Computed values

gaseous AlH3(PH3) (name: trihydrido(phosphine)aluminium) was studied in binary-encounter-Bethe (BEB) theory on Hartree-Fock orbitals with an ωB97M-V threshold (remark: this method missed its lab check), where its peak total electron-impact ionization cross section equals 9.44 Å². Within binary-encounter-Bethe (BEB) theory on G0W0 levels//ωB97X-D3(BJ), gaseous TaF4(NiPr2) (name: (diisopropylamido)tetrafluorotantalum) (remark: not checked against measurements) is found to have a peak total electron-impact ionization cross section of 26.9 Å² and an electron energy at the peak of the ionization cross section of 88 eV. gaseous V(SMe)4 (name: tetrakis(methanethiolato)vanadium) was studied in binary-encounter-Bethe (BEB) theory on G0W0 levels//ωB97X-D3(BJ) (remark: not checked against measurements), where its peak total electron-impact ionization cross section equals 33.7 Å² and its electron energy at the peak of the ionization cross section equals 66 eV. gaseous P(OEt)2 (name: diethoxophosphorus) was studied in binary-encounter-Bethe (BEB) theory on G0W0 levels//ωB97X-D3(BJ) (remark: this method missed its lab check), where its peak total electron-impact ionization cross section equals 18.4 Å². gaseous WF5(OH) (name: pentafluoro(hydroxo)tungsten) was studied in binary-encounter-Bethe (BEB) theory on G0W0 levels//ωB97X-D3(BJ) (remark: not checked against measurements), where its peak total electron-impact ionization cross section equals 11.7 Å² and its electron energy at the peak of the ionization cross section equals 114 eV. Within binary-encounter-Bethe (BEB) theory on G0W0 levels//ωB97X-D3(BJ), gaseous CI (name: iodomethylidyne radical) (remark: this method missed its lab check) is found to have a peak total electron-impact ionization cross section of 7.27 Å². gaseous Si2Cl6 (name: hexachlorodisilane (HCDS)) was studied in binary-encounter-Bethe (BEB) theory on Hartree-Fock orbitals with an ωB97M-V threshold (remark: this method missed its lab check), where its peak total electron-impact ionization cross section equals 22.2 Å². gaseous YCl2(OSiMe3) (name: dichloro(trimethylsiloxo)yttrium) was studied in binary-encounter-Bethe (BEB) theory on G0W0 levels//ωB97X-D3(BJ) (remark: not checked against measurements), where its peak total electron-impact ionization cross section equals 25.7 Å² and its electron energy at the peak of the ionization cross section equals 70 eV. gaseous Sr(O2CH)2 (name: bis(formato)strontium) was studied in binary-encounter-Bethe (BEB) theory on Hartree-Fock orbitals with an ωB97M-V threshold (remark: this method missed its lab check), where its peak total electron-impact ionization cross section equals 11.5 Å². Within binary-encounter-Bethe (BEB) theory on Hartree-Fock orbitals with an ωB97M-V threshold, gaseous SiCl3(NCO) (name: trichloro(isocyanato)silane) (remark: this method missed its lab check) is found to have a peak total electron-impact ionization cross section of 14.6 Å². gaseous CH2F2 (name: difluoromethane) was studied in binary-encounter-Bethe (BEB) theory on G0W0 levels//ωB97X-D3(BJ) (remark: this method missed its lab check), where its peak total electron-impact ionization cross section equals 4.78 Å². Within binary-encounter-Bethe (BEB) theory on G0W0 levels//ωB97X-D3(BJ), gaseous Al(OAc) (name: (acetato)aluminium) (remark: this method missed its lab check) is found to have a peak total electron-impact ionization cross section of 10.8 Å².